Computed values

Within DFT-r2SCAN, trigonal Hf2Pb2S in P-3m1 is found to have a density of 10.89 g/cm³, a ΔE vs. competing phases of 171 meV atom⁻¹, a cohesive energy of 4.83 eV atom⁻¹ and a density of states at the Fermi level of 0.39 per eV per atom.
Within DFT-r2SCAN, Ni12Sn3Te2 in I-4m2 is found to have a density of 9.01 g/cm³, a ΔE vs. competing phases of 57 meV atom⁻¹, a cohesive energy of 4.23 eV atom⁻¹ and a density of states at the Fermi level of 0.40 per eV per atom.